InGa2AlSe6 in C2/c, (001) surface, 6.5 Å film by PBEsol -> E_surf 0.20 J/m2
Sc2Ni3Si in P63/mmc, (10-10) surface, 4.3 Å film by r²SCAN+rVV10 -> E_surf 2.11 J/m2
(101)-oriented V4MoIr5 surface in P4/mmm, no. 123, d_slab = 8.1 Å by PET-OMat-S (machine-learned potential) -> E_surf 2.71 J/m2
(110)-oriented Ta2MoCo surface in P4/mmm, no. 123, d_slab = 6.7 Å by SG4 (remark: doubtful: it includes the strain energy of another functional's geometry) -> E_surf 2.84 J/m2
(110)-oriented Au3Cu2Ge surface in P4/mmm, no. 123, d_slab = 4.4 Å by r2SCAN -> E_surf 0.94 J/m2
V5Mo7 in C2/m, (100) surface, 6.5 Å film by r²SCAN+SOC (remark: doubtful: it includes the strain energy of another functional's geometry) -> E_surf 3.11 J/m2
(001)-oriented Mg4In4Sn surface in I4/mmm, no. 139, d_slab = 8.8 Å by r²SCAN+SOC -> E_surf 0.60 J/m2
(010)-oriented IrPdSi2 surface in P21/m, no. 11, d_slab = 10.5 Å by optB88-vdW (remark: doubtful: it includes the strain energy of another functional's geometry) -> E_surf 2.07 J/m2